DFT results

the decomposition of surface-bound C₂H₄ to 2 surface-bound CH₂ fragments on the Mo(110) facet was studied in harmonic transition-state theory on r2SCAN+rVV10//rev-vdW-DF2 (remark: the same calculation in rev-vdW-DF2 missed its lab check on barriers), where its log10 of the rate constant of the forward reaction in s⁻¹ at 200 °C equals 4.2, its log10 of the rate constant of the forward reaction in s⁻¹ at 300 °C equals 5.8, its log10 of the rate constant of the forward reaction in s⁻¹ at 400 °C equals 6.9, its log10(k_rev/s⁻¹) at 300 °C, per site at unit coverages equals 1.0 and its log10 of the reactive sticking probability at 300 °C equals 0.0.

the reaction Al(acac)(CH3)* → Al(CH3)* + acac* on Ru(10-15) (acac: acetylacetonate) was studied in harmonic transition-state theory on optB88-vdW//rev-vdW-DF2 (remark: the same calculation in rev-vdW-DF2 missed its lab check on barriers; the saddle is mainly another motion than the bond's breaking), where its log10 of the rate constant of the forward reaction in s⁻¹ at 200 °C equals 4.1, its log10 of the rate constant of the forward reaction in s⁻¹ at 300 °C equals 6.0, its log10 of the rate constant of the forward reaction in s⁻¹ at 400 °C equals 7.3 and its log10(k_rev/s⁻¹) at 300 °C, per site at unit coverages equals 4.6.